r²SCAN with half a core hole run on a-InGaZnO4 (low density, 5.24 g/cc), O atom (of a hydroxyl; neighbours Ga at 2.09 Å (which has 5 O), Ga at 2.10 Å (5 O), Zn at 2.15 Å (4 O); H at 0.968 Å; 0.97 Å from the defect) at interstitial H (charge +1; as a hydroxyl; nearest metals Ga at 2.4 Å, Ga at 2.5 Å, Ga at 2.5 Å, Ga at 2.6 Å and Zn at 2.8 Å), broadened by 1 eV, energy scale aligned to the experimental peak of ZnO (remark: such values missed their lab check; a learned potential made the glass) finished: leading-edge position of the O K-edge XAS at σ_abs = 0.25 Mb = 534.00 eV, center of gravity of the O K-edge absorption from 528 to 548 eV = 540.31 eV, O K-edge XAS peak position (1st of 2 peaks) = 537.0 eV, E_peak (O K-edge XAS, 2nd of 2 peaks) = 542.8 eV